Ta2Pb in I4/mmm, no. 139
functional: PET-MAD-S 1.6 (machine-learned potential)
volume: 20 Å³ per atom

In2Ga6Se7S in P3m1, no. 156
functional: rVV10
lowest optical phonon at the zone centre (negative if imaginary): 11.55 cm⁻¹

In3GaTe4 in R3m, no. 160
functional: MACE-MPA-0+D3(BJ) (machine-learned potential)
elastic constant C44: 9.47 GPa
Poisson's ratio (Hill average): 0.235

rocksalt ZrC in Fm-3m, no. 225, +2% [111] uniaxial strain, lateral dimensions fixed
functional: rev-vdW-DF2
density of states within about 0.2 eV of the Fermi level: 0.153 states/eV per atom
mean Fermi velocity: 5.384 10⁵ m/s
energy relative to the unstrained cell: 7.030 meV/atom
uniaxial stress, positive in tension: 8.607 GPa